cleavage of the HfI3–I bond in gas-phase HfI4 by CCSD(T)//ωB97X-D3(BJ) (remark: not checked against measurements) → bond cleavage energy at 0 K 3.66 eV
a-ZrO2 on a-Al2O3, Zr atom (bonded to 7 O at 2.02 to 2.28 Å; 3.0 Å from the defect's centre; 3.2 Å into the amorphous ZrO2 from the interface) at an O vacancy (charge +2; 1.7 Å into the amorphous ZrO2 from the interface) in a stack by PBEsol ΔSCF on HSE06 geometries (remark: atoms' shifts narrowly missed their lab check; one small model of the interface; includes a wider rearrangement of the stack) → ΔEB(Zr 3d) referenced to the average line position inside the a-ZrO2 layer without the defect 0.49 eV, initial-state component of the Zr 3d binding-energy shift, referenced to the average peak position inside the pristine a-ZrO2 0.50 eV, core-hole screening part of the zirconium 3d XPS peak shift from the mean position inside the defect-free amorphous ZrO2 layer -0.01 eV
H interstitial in 1:3:6 (In:Ga:Zn) amorphous In-Ga-Zn oxide, N = 154 atoms, sample 1 by DD-PBE0 + transition-state theory with r²SCAN prefactors (remark: a learned potential made the glass; the activation energy is too high, to judge by measurements) → trap-limited defect diffusivity at 100 °C as log10(D in cm²/s), EF at the CBM, trapping in charge state -1 -23.7, trap-limited defect diffusivity at 200 °C as log10(D in cm²/s), EF at the CBM, trapping in charge state -1 -18.9, trap-limited defect diffusivity at 300 °C as log10(D in cm²/s), EF at the CBM, trapping in charge state -1 -15.8, trap-limited defect diffusivity at 400 °C as log10(D in cm²/s), EF at the CBM, trapping in charge state -1 -13.6
a-InGaZnO (In:Ga:Zn = 2:2:1), O atom (bonded to 1 In, 1 Ga and 2 Zn at 1.91 to 2.08 Å), defect-free, melt-quenched sample 2 by DFT (r2SCAN) (remark: such values missed their lab check; a learned potential made the glass) → nuclear quadrupole coupling constant C_Q of ¹⁷O -1.87 MHz, asymmetry parameter η of the electric field gradient tensor 0.54
O interstitial in amorphous Ga-Zn-O (Ga:Zn = 1:1), at a site where it rests at charge 0 as a peroxide ion, with O bonded to Zn at 1.99 Å, Ga at 2.01 Å, and O bonded to Ga at 1.89 Å, Fermi level at the conduction band minimum, against ½O2 by hybrid DFT (HSE06) (remark: a learned potential made the glass; not checked against measurements, and a related check on crystals missed; one site in one model) → charged-state formation energy (q = 0) 1.04 eV
amorphous HfOF2, reaction HfCl* + F* + HCl(g) → HfCl2* + HF(g) at a top Hf atom (originally bonded to 6 F), 1.39 nm² cell by HSE06-D3(BJ)//r²SCAN+rVV10 (remark: not checked against measurements; one site of one small amorphous model) → ΔE_uptake of the ligand 0.02 eV
GaEt3 adsorbed on Ir(111), with a quarter layer of O in fcc hollows (2×2), molecular adsorption, coverage 0.98 nm⁻² by vdW-DF2 (remark: not checked against measurements; at best metastable, as a reacted form is lower in r2SCAN+rVV10) → Ead (negative values indicate attraction to the surface) -1.11 eV
F-43m 3C-SiC with 0.926% Bi occupancy of the C site (4.5×10²⁰ cm⁻³), non-SOC calculation, ordered array of neutral impurities, host at its undoped r2SCAN lattice constants by LAK on r²SCAN geometries (remark: not checked against measurements) → Fermi energy measured from the bottom of the conduction band in the dopant-free host with as many added electrons and a uniform neutralizing background 0.296 eV